DFT results

compound	space group	case	method	remark	result
hydroxylated α-Al2O3(0001), with 15.3 bridging OH per nm²	-	band of the bend of OH bonded to two Al (the 3rd highest in wavenumber of 4 such; 2 modes per cell) at the reacting site before the step Ru(chd)(CO)3 → Ru(chd)(CO)2* + CO (chd = 1,3-cyclohexadiene), 1.4 nm² cell	DFT-PBEsol	such values missed their lab check in r2SCAN+rVV10; less sure, as it couples to atoms that were held	intensity-weighted mean harmonic frequency 781 cm^-1
α-AlF3(01-12) with one added AlF3 unit	-	reaction Al(OiPr)3* → Al(OiPr)3(g) at the added Al atom (originally bonded to 5 F), 1.92 nm² cell	RPBE//r²SCAN+rVV10	not checked against measurements	desorption energy of the etching product 1.34 eV
Pca2₁ HfO2 with 12.5% Sc on cation sites, compensated by vacancies on 3.12% of O sites	-	(111)-oriented film at 0% epitaxial strain, biaxial, one Hf28Sc4O62 special quasirandom structure, uniform switching through the Pbcm phase, oxygen ions passing through the cation planes	HSE06 on r²SCAN+rVV10 geometries	-	calculated E_g (at the transition state) 5.2 eV
bond scission in Co(CH2CHCH2)(CO)3* giving Co(CO)3* and CH2CHCH2* on the Si-terminated (111) facet of CoSi2 bearing 16.1 Si adatoms per nm²	-	surface cell area 1.49 nm²	optB88-vdW//rev-vdW-DF2	the same calculation in rev-vdW-DF2 missed its lab check on clean surfaces' barriers; it binds differently on the clean surface; the clean surface's value is doubtful	coverage-induced shift of the transition-state energy from its clean-surface value, both relative to the gas phase -0.06 eV
bare rutile SnO2(110)	-	ordered monolayer of the carboxylic acid C12H25NO2 (R-COOH → RCOO* + H*, R = 11-aminoundecyl, H* on a surface anion)	rev-vdW-DF2	not checked against measurements; sensitive to the slab's thickness; a small difference, which magnifies errors; at one density or more, not every molecule is bonded to the surface; at one density or more, protons moved, so the layer isn't quite the equation's product	energy change per molecule added on taking the packing density from 3.11 to 4.66 per nm² (negative if energy is released) -1.9 eV
ScAl	Pm-3m, cubic	-	RPBE on r²SCAN geometries	-	heat of formation -0.4 eV atom⁻¹
the reaction H2O* → OH* + H* on Mo(321) precovered with 7.2 Br per nm²	-	1.11 nm² cell	RPBE//rev-vdW-DF2	any barrier to entering the layer is left out	saddle-point energy with respect to the gaseous reactant 0.52 eV
unsupported (111) nanosheet comprising 4 cationic layers of orthorhombic Pca21-HfO2	-	polar axis along c, 4 H2O adsorbed on each surface and 1 H⁺ transferred from the positive to the negative surface per 45 Å² cell	r²SCAN+rVV10	not checked against measurements	surface stress along the 7.11 Å cell edge (tensile positive) -0.08 N/m; surface stress perpendicular to the 7.11 Å cell edge (tensile positive) 0.30 N/m; magnitude of the surface shear stress along the 7.11 Å cell edge 0.35 N/m
gaseous SbCl3(NHMe2)⁻	-	doublet, anion of: trichloro(dimethylamine)antimony	ωB97X-D3(BJ)	-	Hirshfeld charge of the antimony atom 0.27 e; Hirshfeld q_min(Cl) -0.49 e; most positive stockholder (Hirshfeld) charge of any Cl atom -0.40 e; Hirshfeld group charge of the Me2NH ligand 0.03 e; Sb Hirshfeld spin population 0.80; lowest Hirshfeld spin population (N_α − N_β) on one Cl atom 0.05
gallium zinc oxide (amorphous, 1 Ga per 5 Zn)	-	O atom (neighbours Zn at 1.90 Å (which has 4 O), Zn at 1.96 Å (4 O), Zn at 1.97 Å (4 O), Zn at 2.03 Å (4 O)), no defects, quench #4, broadening = 1 eV, energy calibrated to expt. ZnO peak	r²SCAN with half a core hole	not checked against measurements; a learned potential made the glass	O K-edge σ_abs at peak 1 of 3 0.83 Mb; O K-edge XAS peak cross-section (peak 2 of 3) 1.02 Mb; O K-edge XANES intensity at the top of peak 3 of 3 (as a cross section) 1.00 Mb
Ti(CH3)Cl* → Ti(CH3)* + Cl* on the Si/Ti-terminated C54-TiSi2(131) surface (lattice parameters a < b < c)	-	-	rev-vdW-DF2	this method puts whole depositions too far uphill	reaction energy relative to isolated adsorbed species, without coadsorbate interactions 1.04 eV
Si2N2O	Cmc21	Ti on Si's site, net spin 0 μB at charge 0 and 1 μB at charge -1	DD-r²SCAN	such values missed their lab check	E_rel (q = 0, from the q = -1 geometry) 1.05 eV; Huang–Rhys factor S for relaxation in charge state 0 from the geometry of charge state -1 18; effective phonon energy ħΩ in charge state 0, along the 0/-1 configuration coordinate 50 meV; E_rel (q = -1, from the q = 0 geometry) 1.03 eV; Huang–Rhys factor S for relaxation in charge state -1 from the geometry of charge state 0 19; effective phonon energy ħΩ in charge state -1, along the 0/-1 configuration coordinate 47 meV
CO on hydroxylated m-ZrO2 (-111) with 2.3 on-top OH, 2.3 bridging OH and 2.3 co-adsorbed H2O molecules per nm²	-	molecular adsorption, coverage 0.75 nm⁻²	r²SCAN+rVV10	-	net Bader charge of the adsorbate 0.00 e; adsorbate-induced shift of the vacuum level -0.11 eV
clean rutile TiO2(110) slab	-	ordered monolayer of the phosphonic acid C12H24F3O3P (R-PO(OH)2 → RPO3H* + H*, R = 12,12,12-trifluorododecyl, H* on a surface anion), molecular coverage 2.61 nm⁻², 1 per periodic cell	rev-vdW-DF2	not checked against measurements; sensitive to the slab's thickness	ΔE_rxn per molecule (vs uncoated surface + gas, negative if favourable) -3.55 eV; monolayer formation energy per unit area from the uncoated surface and the gas (negative if favourable) -9.3 eV/nm²
(Ta, N) co-substituted perovskite SrZrO3 (1 Ta on Zr sites and 1 N on O sites per 8 formula units)	-	most stable configuration found, fully relaxed, P1 symmetry, pseudocubic a ≤ b ≤ c	DFT-PBEsol	the same calculation in PBEsol on the r2SCAN+rVV10 structure missed its lab check	optical dielectric constant along the a axis 4.77; ε^∞_bb 4.79; clamped-ion dielectric constant in the c direction 5.02
decomposition of surface-bound Al(CH2CHCH2)Cl to surface-bound AlCl and CH2CHCH2 on aluminum-terminated NiAl(100)	-	-	harmonic transition-state theory on r²SCAN+rVV10//rev-vdW-DF2	the same calculation in rev-vdW-DF2 missed its lab check on barriers; the saddle has no imaginary mode on a rigid slab; the barrier may be too low, as DFT didn't follow the whole path	log₁₀ of the forward rate constant k_f (s⁻¹) at 200 °C 9.6; log₁₀ of the forward rate constant k_f (s⁻¹) at 300 °C 10.1; log₁₀ of the forward rate constant k_f (s⁻¹) at 400 °C 10.4; common logarithm of the rate constant of the back reaction in s⁻¹ per site, at 300 °C and unit coverages 3.9
the gas-phase dissociative ionization e⁻ + Mn(NH2)(CO)3 → Mn(NH2)(CO)2⁺ + CO + 2 e⁻	-	-	r²SCAN-D4//ωB97X-D3(BJ)	not checked against measurements	thermodynamic threshold energy at 0 K 8.90 eV
InSb	-	vanadium at the indium position, each chemical potential set to the energy per atom of the pure element	rev-vdW-DF2 with HSE06 band edges	an unsure finite-size correction; not checked against measurements	formation energy ΔE_f with the Fermi level at the center of the bandgap 1.38 eV; lowest-formation-energy charge state at midgap 0.00 e
Mo at the symmetric Σ11 (113)[1-10] tilt GB in face-centered cubic Rh	-	dopant on Rh site, 2.78 dopant atoms/nm²	DFT (r2SCAN)	the solute's site lies off the boundary plane	d_min(Mo-Rh) 2.50 Å; molybdenum solute charge by Bader partitioning 1.09 e; expansion normal to the boundary relative to the clean boundary 0.02 Å
Si-terminated TaSi2(10-12) surface with one Si atom at 4.2 Å depth replaced by Sc	-	-	BEEF-vdW on rescaled rev-vdW-DF2 geometries	the same calculation in rev-vdW-DF2 missed its lab check on pure metals	ΔE_sub (Sc from Sc(s), Si to Si(s)) 1.37 eV
BN	F-43m	B on N's site, net spin 1 μB at charge +1 and 2 μB at charge 0	hybrid DFT (HSE06)	the spin is unsure; such barriers missed their lab check, and real ones can be far lower	classical thermal barrier for hole capture from the 1D configuration-coordinate model, starting charge state 0 0.22 eV; activation barrier for capture of a hole at charge 0, Marcus model 0.02 eV
MgO	-	interstitial hydrogen atom, total spin moment of 0 μB in the +1 charge state and 1 μB in the 0 charge state	DD-r²SCAN	one charge is never the lowest (negative U); one vibration describes it poorly; from an extrapolated curve; such barriers missed their lab check, and real ones can be far lower	classical electron trapping barrier from configuration-coordinate potential energy curves, defect charge +1 before capture 0.27 eV; Marcus barrier for electron capture in charge state +1 0.22 eV
defect complex of an oxygen vacancy and an added nitrogen atom near the a-HfO2/a-SiO2 heterointerface	-	2.0 Å deep in a-HfO2, measured from interface 1	DFT (r2SCAN)	one site in one model; the defect moves or rebonds away from this site; a lower structure may be missing; the passivant doesn't stay bonded at the defect; an unsure charge correction; not checked against measurements	E_bind of N (isolated-atom reference, positive = stable against loss of the atom), E_F at the amorphous HfO2 VBM 2.84 eV
[Pt(C5H7O2)(OH)(H2O)] in aqueous solution	-	square planar, singlet, ligand bound by 2 carbonyl O; ligand, in any protonation state: acetylacetonate	B3LYP-D4/C-PCM with no outer waters	a structure keeps a stray imaginary mode	shortest bond length from Pt to the ligand's carbonyl O 1.980 Å; longest bond length from Pt to the ligand's carbonyl O 2.021 Å; Pt–O(hydroxo) bond length 2.005 Å; Pt–O(water) bond distance 2.087 Å